Computed values

Formula & Space group & System & Theory & Remark & Result \\
\hline
O vacancy decorated with H and F near the interface of amorphous Al$_2$O$_3$ on amorphous InGaZnO$_4$ & - & 0.2 Å into the amorphous InGaZnO4 from interface 1 & DFT (r2SCAN) & one site in one model; shallow levels aren't counted & stable charge across the gap of amorphous InGaZnO4 2 e \\
CO adsorbed on bare Pd(111) & - & coverage 0.95 per nm², intact & r2SCAN+rVV10 & - & shortest bond from adsorbate C to surface Pd 2.05 Å; largest change in C-O bond length on adsorption 0.050 Å \\
rutile TiO$_2$ & - & O-site F, charge +1, atom: O with 3 Ti at 1.82 to 2.02 Å, 3.9 Å from the defect & HSE06 ΔSCF on r2SCAN geometries & such values missed their lab check & core-level O 1s binding-energy shift (relative to the perfect crystal) 0.33 eV \\
amorphous In-Ga-Zn-O (In:Ga:Zn = 4:2:3) & - & hydroxyl's O at interstitial H (charge -1; with two electrons trapped on metals) & r2SCAN ΔSCF & a learned potential made the glass; most sites may ionize in a larger cell; some sites include a lasting rearrangement of the glass; most sites are probably less stable than at charge +1 & scatter (1σ) of the core-level O 1s binding-energy shift (over 23 sites) 0.39 eV \\
Al3Zr & I4/mmm & Ru on Al's site, the 4d Al site, D023 structure & RPBE & not checked against measurements & formation energy relative to that of Ru's most stable site (extreme Al-rich limit, where a native defect costs no energy) 1.46 eV; formation energy relative to that of Ru's most stable site (extreme Zr-rich limit, where a native defect costs no energy) 0.04 eV; formation energy relative to that of Ru's most stable site (chemical potentials midway between their two extremes) 0.04 eV \\
SiH2Cl2 adsorbed on bare TiN(100) & - & coverage 0.86 per nm², intact & r2SCAN+rVV10 & at best metastable, as a reacted form is lower in r2SCAN+rVV10 & shortest bond from adsorbate Cl to surface Ti 2.64 Å; shortest bond from adsorbate Si to surface N 1.73 Å; largest change in Si-Cl bond length on adsorption 0.179 Å; largest change in Si-H bond length on adsorption 0.064 Å \\
amorphous In-Ga-Zn oxide (In:Ga:Zn = 5:1:3) & - & O atom (bonded to 4 In at 2.16 to 2.23 Å), defect-free, quenched sample 2 & r2SCAN with semicore states & such values missed their lab check; a learned potential made the glass & quadrupole coupling C_Q of ¹⁷O 2.42 MHz \\
interstitial O in an amorphous SiO$_2$ stack with Ru(0001) electrodes on both sides and 1.1 extra O per nm² & - & 9.4 Å from the electrode's outer plane at interface 1, in the amorphous SiO2, 10.5×10¹³ per cm² & LAK & one site in one model & charge state at the electrode's Fermi level -1 e; number of Bader electrons that the electrode gains from the defect -0.58; Bader charge of the O atom -1.67 e \\
gas-phase dissociative electron attachment e⁻ + SiMe3(NMe2) → SiMe2(NMe2)⁻ + CH3 & - & - & PBE0-D3(BJ)//ωB97X-D3(BJ) & not checked against measurements & thermochemical threshold energy at 0 K 3.00 eV \\
tetragonal SnO & - & Sn-site Ga & r2SCAN+rVV10 with HSE06 band edges & this method missed its lab check & highest stable charge 0.00 e; lowest stable charge -1 e \\
dissociative attachment process e + CF$_2$ClI → Cl⁻ + CF$_2$I in the gas phase & - & - & ωB97M-V//ωB97X-D3(BJ) & not checked against measurements & thermochemical threshold energy at 0 K -0.16 eV \\
ionizing electron–Ir(CO)(NO) collision producing Ir(CO) + NO⁺ + 2e in the gas phase & - & - & PBE0-D3(BJ)//ωB97X-D3(BJ) & not checked against measurements & thermochemical threshold energy at 0 K 12.16 eV \\
cluster of 2 Pt atoms on Ta(110) & - & lowest form found, unreacted with the surface & RPBE & the same calculation in r2SCAN+rVV10 missed its lab check & binding energy per atom against isolated adatoms (positive if bound) -0.09 eV; energy to detach one atom as an isolated adatom -0.18 eV; energy per atom relative to the bulk metal -1.60 eV; binding energy per atom against free atoms (positive if bound) 6.43 eV \\
gas-phase dissociative electron attachment e⁻ + AlMe3(thf) → AlMe2(thf)⁻ (as loosely held pieces) + CH3 & - & thf: tetrahydrofuran & PBE0-D3(BJ)//ωB97X-D3(BJ) & not checked against measurements & thermochemical threshold energy at 0 K 3.26 eV \\
AlN (wurtzite), Hf content 12.5% of cation sites, compensating cation vacancies 4.17% of cation sites & - & stress-free, one quasi-random Al40Hf6N48 cell, single domain & DFT-PBEsol & the same calculation in r2SCAN+rVV10 missed its lab check & piezoelectric constant d33 16.1 pm/V; piezoelectric constant d31 -5.4 pm/V; piezoelectric constant d15 -2.6 pm/V; piezoelectric constant d33,f of a clamped film (along c) 10.97 pm/V \\
HBr/α-cristobalite SiO$_2$(101), single-silanol density 4.9 nm⁻² & - & coverage 0.61 per nm², intact & r2SCAN+rVV10 & - & net Bader charge on the adsorbate -0.02 e; vacuum level shift on adsorption 0.10 eV \\
4H-SiC & - & Si-site Nb, 4H polytype, quasi-cubic (k) Si site, charge +1, no free-carrier scattering, 1e20 defects/cm³ & HSE06 (partly with r2SCAN force constants) + T-matrix and Boltzmann transport & the same calculation in r2SCAN missed its lab check on dopants that give free carriers; from a small supercell, whose images affect the defect strongly & mean phonon-defect scattering rate from the mass change alone (2 THz) 0.46 ns⁻¹; mean phonon-defect scattering rate from the mass change alone (3 THz) 3.1 ns⁻¹; mean phonon-defect scattering rate from the mass change alone (4 THz) 16 ns⁻¹; mean phonon-defect scattering rate from the mass change alone (6 THz) 300 ns⁻¹; mean phonon-defect scattering rate from the mass change alone (8 THz) 94 ns⁻¹; mean phonon-defect scattering rate from the mass change alone (12 THz) 60 ns⁻¹ \\
BN & F$\bar{4}$3m & intrinsic stacking fault on (111), with 2×10²⁰ free holes per cm³ & HSE06 on r2SCAN geometries & not checked against measurements & fault energy 207 mJ/m² \\
ruthenocene (RuCp2) on the adsorbate-free Ru(0001) surface & - & coverage 0.99 per nm², reacted: split into RuC10H9 (on Ru) and H (on Ru), 2 Ru-C and 1 C-H bonds opened & rev-vdW-DF2 & the same calculation in r2SCAN+rVV10 missed its lab check; other products may be lower & reactive adsorption energy from the gas (negative if exothermic) -2.28 eV \\
InGaZnO4 & P2/m & vacancy of In next to interstitial H, Ga and Zn ordered in rows, charge -1, spin 1/2, on the In site with 6 O at a mean 2.19 Å, about Cs symmetry, nucleus: Ga with 5 O at 1.87 to 2.17 Å, 3.7 Å from the atom with the most spin, mean of 2 alike & r2SCAN on HSE06 geometries & the isotropic part lacks core polarization; in a test radical the isotropic part was over 25% off the all-electron value & isotropic ⁶⁹Ga hyperfine coupling a -6.93 MHz; axial ⁶⁹Ga hyperfine coupling b (A∥ = a + 2b) 0.31 MHz \\
aminated monoclinic HfO$_2$(001) with 3.8 × 10¹⁴ cm⁻² bridging NH$_2$ and 3.8 × 10¹⁴ cm⁻² bridging OH & - & reaction SiMe3(NMe2) → SiMe3* + NMe2* (SiMe3(NMe2) = (dimethylamino)trimethylsilane), 1.06 nm² cell, gas at 10 Pa & transition-state theory on r2SCAN+rVV10 & this method missed its lab check on sticking probabilities; the slab has a lower form; with estimated vibrations & log10 of the prefactor of the reaction from the adsorbed state in s⁻¹ (250 °C) 10.9; log10 of the rate constant of the reaction from the adsorbed state in s⁻¹ (250 °C) 1.4 \\
cyclo[C(CHCH3)CHCHCHCH] adsorbed on Al/Ni-terminated NiAl(110) precovered with 2.1 I per nm² & - & 0.94 nm² cell & RPBE//rev-vdW-DF2 & the same calculation in rev-vdW-DF2 missed its lab check on clean surfaces & adsorption energy (negative if bound) 0.33 eV; change in adsorption energy from the clean surface (positive if weaker) 0.05 eV \\
gaseous HfCl3(OtBu) & - & name: (tert-butoxo)trichlorohafnium & PBE0-D3(BJ)//ωB97X-D3(BJ) & not checked against measurements & vertical ionization energy 10.41 eV; adiabatic ionization energy 9.77 eV; adiabatic electron affinity 0.57 eV; anion vertical detachment energy 2.00 eV \\
free pair of neutral selenium and indium atoms & - & lowest electronic state found, spin-unrestricted & scalar-relativistic LDA & unlike r2SCAN's & net number of unpaired spins (0.6 Å apart) 1 \\